Calculated properties

| formula | space group | system | functional | remark | result |
|---|---|---|---|---|---|
| monoclinic hafnium(IV) oxide | P2₁/c | silicon–silicon complex (SiHf–SiHf), most favourable atomic arrangement for each defect charge | r²SCAN | not checked against measurements | relaxation volume of the defect with charge +1, electron chemical potential at the VBM -2.1 Å^3; relaxation volume (charge state +1, electron reservoir at the CBM) -1.2 Å^3 |
| aluminium nitride | - | titanium–silicon complex (TiAl–SiAl), charge +1, spin 1/2, about C1 symmetry, nucleus: Al with 4 N at 1.88 to 1.89 Å, 3.13 Å from the atom with the most spin | PBEsol on HSE06 geometries | - | aluminum-27 nuclear quadrupole coupling eQV_zz/h -1.79 MHz; spin density integrated over the atom's Voronoi cell 0.006 electrons |
| zinc-blende carborundum | - | carbon–aluminum complex (CSi–AlSi), most favourable atomic arrangement for each defect charge | r²SCAN | one charge would lose its carrier to a band; not checked against measurements | (1+/0) donor level above the valence band -0.19 eV; pressure coefficient of the energy separation from the VBM up to the (+1/0) level -20 meV/GPa; shift per unit pressure of the (+1/0) trap depth measured from the conduction band edge, EC − ET 18 meV/GPa |
| bare RuAl(110) | - | ordered monolayer of the carboxylic acid C12H24O2 (R-COOH → RCOO* + ½ H2, R = undecyl) | rev-vdW-DF2 | this kind of calculation missed its lab check; r2SCAN+rVV10's magnetism here may be an artefact | packing density with the lowest energy per molecule among 3.19, 3.99 and 5.32 5.32 molecules/nm² |
| rhombohedral dibismuth triselenide | - | indium substitutional on bismuth (InBi) | HSE06 | a further charge may be stable; this method missed its lab check | single stable charge state of the dopant 0.00 e |
| the product complex of the gas-phase protolysis MoHCp(CO)3 + HCl → MoHCl(CO)3 + CpH | - | singlet | PBE0-D3(BJ)//ωB97X-D3(BJ) | not checked against measurements | relative enthalpy ΔH at 298 K (isolated reactants taken as zero) 58.8 kJ mol⁻¹ |
| amorphous In-Ga mixed oxide with a molar In-to-Ga ratio of 1:5 | - | O atom (bonded to 3 Ga; 3.67 Å from the defect) at an O vacancy (charge 0; the missing O was bonded to 2 In and 2 Ga; nearest metals Ga at 1.0 Å, Ga at 2.2 Å, In at 2.2 Å, In at 2.8 Å and Ga at 3.2 Å) | LAK on r²SCAN geometries | such values missed their lab check; a learned potential made the glass | ¹⁷O quadrupole coupling constant (C_Q) 4.14 MHz |
| BiSbTe3 | P2/m | Nb on Bi's site, an ordered alloy | G0W0@r²SCAN + r²SCAN+rVV10 relaxation energies | an unsure finite-size correction; spin-orbit coupling matters here, and is left out; less sure for a partly filled d or f shell; a charge may not be stable; not converged with the cell's size; not checked against measurements | (2+/1+) double donor level above the valence band 0.32 eV |
| amorphous In-Ga mixed oxide with a molar In-to-Ga ratio of 1:2 | - | O atom (bonded to 1 In and 2 Ga; 2.90 Å from the defect) (the lower in coupling of 2 such) at an O vacancy holding two H (charge 0; as two H on metals; the missing O was bonded to 2 In and 1 Ga; nearest metals Ga at 1.9 Å, Ga at 2.7 Å, In at 2.9 Å, Ga at 3.2 Å and In at 3.3 Å) | HSE06 on r²SCAN geometries | such values missed their lab check; a learned potential made the glass | ¹⁷O quadrupole coupling constant (C_Q) 4.76 MHz |
| a-HfO₂ on a-InGa₃Zn₂O₈ | - | O atom (bonded to 1 N at 1.29 Å and 1 In at 2.11 Å with an angle of 114°; bonded to the added N; 0.5 Å into the amorphous InGa3Zn2O8 from the interface) at an O vacancy with added N (charge +4; spin moment 1 μB; at the interface) in a stack | HSE06 ΔSCF | atoms' shifts narrowly missed their lab check; one small model of the interface; the mean of any spin-split line; includes a wider rearrangement of the stack; atoms move off their sites | defect-induced shift in the O 1s binding energy of the same atom 3.01 eV |
| pristine (101) facet of anatase TiO₂ | - | F atom (bonded to C, and to Ti of the surface) of intact adsorbed hexafluoroacetylacetone (enol), areal coverage of 0.86 per square nanometer | r²SCAN ΔSCF on r²SCAN+rVV10 geometries | not checked against measurements; at best metastable, as a reacted form is lower | shift in fluorine 1s binding energy from that of fluorine bonded to carbon in Hhfac vapor at 1.32 Å from the neighboring heavy atom -1.52 eV; initial-state part of the F 1s shift (relative to F bonded to C in gaseous Hhfac, 1.32 Å from its heavy neighbour) 0.13 eV; final-state (screening) part of the F 1s shift (relative to F bonded to C in gaseous Hhfac, 1.32 Å from its heavy neighbour) -1.65 eV |
| amorphous Ga-Zn mixed oxide with a molar Ga-to-Zn ratio of 1:5 | - | Zn atom (bonded to 4 O; 3.64 Å from the defect) at interstitial H (charge +1; as a hydroxyl; nearest metals Zn at 2.3 Å, Zn at 2.5 Å, Zn at 2.5 Å, Zn at 2.6 Å and Zn at 2.7 Å) | LAK on r²SCAN geometries | such values missed their lab check; a learned potential made the glass; the sign means little, as η is near 1 | ⁶⁷Zn NMR quadrupolar coupling parameter C_Q -16.3 MHz |
| β-ZrF₄(100) bearing one additional ZrF₄ unit | - | reaction Zr* + 4 F* + 2 CO(g) → ZrF4(CO)2(g) at the added Zr atom (originally bonded to 6 F), surface area of 1.54 nm² per cell | ωB97M-V//r²SCAN+rVV10 | not checked against measurements | overall reaction energy per removed atom 1.50 eV |
| aqueous Si-O scission with the H₃PO₄/H₃O⁺ pair as the etchant (Si(OSiH₃)(OH)₂-OSiH₃ cluster for SiO₂) | - | 3 additional explicit water molecules, 1 M preassociated etchant, alternative associative pathway, not the lowest path found | LC-ωPBE-D3(BJ)/SMD//B3LYP-D4 | this method missed its lab check | Δ‡G at 25 °C (greatest increase from the reactants or any preceding local minimum) 75.5 kJ mol⁻¹ |
| diamond cubic Si | Fd-3m | Bi on Si's site next to interstitial Si, charge 0, spin 1/2, about Cs symmetry, nucleus: Si with 4 Si at 2.29 to 2.36 Å, 3.69 Å from the atom with the most spin, mean of 2 alike | HSE06 | - | spin density integrated over the atom's Voronoi cell 0.018 electrons; s-projected spin magnetization within the atom's PAW sphere 0.004 electrons; Np↑ − Np↓ in the atom's PAW sphere 0.005 electrons; atomic d spin population ρd (PAW sphere) 0.001 electrons |
| amorphous In-Ga mixed oxide with a molar In-to-Ga ratio of 1:1 | - | O atom (neighbours In at 2.01 Å (which has 6 O), Ga at 2.02 Å (5 O), In at 2.26 Å (7 O), In at 2.29 Å (6 O)), undefected host, quenched structure no. 8, broadening width 1 eV, energies corrected to reproduce the experimental peak in ZnO | r²SCAN with a full core hole | such values missed their lab check; a learned potential made the glass | leading-edge position of the O K-edge XAS at σ_abs = 0.25 Mb 531.63 eV; O K-edge XAS centroid (528–548 eV) 538.65 eV; energy of the 1st of 4 peaks in the oxygen K-edge X-ray absorption spectrum 533.4 eV; O K-edge XAS peak position (peak 2 of 4) 536.1 eV; O K-edge photoabsorption peak location (no. 3 of 4) 539.3 eV; location of the 4th of 4 maxima in the O K-edge absorption cross-section 541.6 eV |
| bare (0001)-oriented β-Si₃N₄ surface | - | Si atom (bonded to 3 H and Si; 2.5 Å above the adsorbate-free surface's top heavy atom) of intact adsorbed Si2H6, areal coverage of 0.67 per square nanometer | r²SCAN on r²SCAN+rVV10 geometries | the surface is metastable, as it has a lower form; at best metastable, as a reacted form is lower | ground-state q_Bader(Si) 2.31 e; Q_Bader of Si (final state, incl. core-hole charge) 0.84 e; Bader electron gain ΔN of the adsorbate in response to core ionization (overestimates the transferred charge) 0.17 |
| reaction Pt(acac)2(g) + 3/4 CH3CH(CH3)OH(g) → Pt(s) + 7/4 Hacac(g) + 3/4 CH3C(CH3)O(g) + 3/8 C2H4(g) + 1/2 CO(g) | - | Hacac: acetylacetone (enol), acac: acetylacetonate | optB88-vdW//rev-vdW-DF2 | this method missed its lab check, putting depositions too far uphill | E_elec(products) − E_elec(reactants) -0.06 eV; reaction Gibbs energy at 200 °C with all gaseous species at partial pressures of 1 bar -1.66 eV; reaction Gibbs energy at 300 °C with all gaseous species at partial pressures of 1 bar -1.95 eV; reaction Gibbs energy at 400 °C with all gaseous species at partial pressures of 1 bar -2.24 eV |
| amorphous Ta2O5 with 4.7 OH per nm² | - | C atom (in C9H17N2Zr; bonded to H, 2 C and Zr; one of 5 alike) of the adsorbed product of the step O-H* + ZrCp(NMe2)3 → O-Zr(C5H5)(NMe2)2* + HNMe2, coverage 0.79 per nm² | PBEsol ΔSCF on r²SCAN+rVV10 geometries | its lab check passed, but had no case like this; one small patch, and a learned potential made the glass; the surface is metastable, as it has a lower form; the product may have lower forms | C 1s core ionization energy (relative to the vacuum level of the surface with no adsorbate, calibrated using one experimental peak) 289.61 eV |
| short-circuited Ir(110)/ZrO₂(001)/Ir(110) capacitor with a polar Pca2_1 film | - | 8 cation planes thick, fcc Ir strained to fit the film, abrupt single-domain model, polarization counted from cubic fluorite, polarized from bottom to top, with one O moved from the film's outermost layer into the electrode at the top interface, one per 80 Å², neutral cell | r²SCAN+rVV10 | this method missed its lab check; an electrode reconstructed; the defect may be spread over several sites; includes a change in the film far from the defect; includes a slide or shear of the stack | ΔE for O transfer (film → electrode) 4.32 eV |
| m-ZrO₂ (-101) slab in vacuum (P21/c, 8 cation layers) | - | NH₃ coverage of 3 per 35 Å² on each side | one-shot HSE06 on r²SCAN+rVV10 orbitals and geometries | not checked against measurements; sensitive to the arrangement of H | ionization energy shift with respect to the bare film (referenced to the bulk band edge, average of both faces) -2.33 eV |
| 2H-MoS₂ (space group P63/mmc) with Re replacing 4.17% of the Mo atoms (7.7×10²⁰ cm⁻³) | - | periodically doped bulk layered solid, neutral dopants, cell held at the pristine r2SCAN+rVV10 size and shape, no spin-orbit interaction | TASK on r²SCAN+rVV10 geometries | the same calculation in HSE06 missed its lab check; the sampled k-points may miss some valleys | electron optical mass in the jellium-doped pure host at equal carrier density 0.747 m₀; bare plasma energy of the jellium-doped host at the same electron density 1.19 eV |
| Al(C₂H₅)₃ on the Al/Ir-terminated (110) surface of IrAl at an initial F coverage of 9.8 atoms nm⁻² | - | in-plane cell area 1.02 nm² | r²SCAN+rVV10//rev-vdW-DF2 | the same calculation in rev-vdW-DF2 missed its lab check on clean surfaces; the surface itself rearranges; an adsorbed state may be short-lived; it may split as it lands; the layer has a lower arrangement that the search missed; the search may have missed a lower arrangement of the layer; may include a further rebuilding of the surface | adsorption energy, with more negative values meaning stronger binding -3.12 eV |
| indium monophosphide | - | phosphorus–oxygen complex (PIn–OP), charge +3, atom: O with 1 P at 1.52 Å, part of the defect | PBEsol ΔSCF on r²SCAN geometries | such values missed their lab check; one k-point can split like atoms by about 0.3 eV | O 1s binding energy minus that of oxygen substituting for phosphorus in charge state +1 0.59 eV |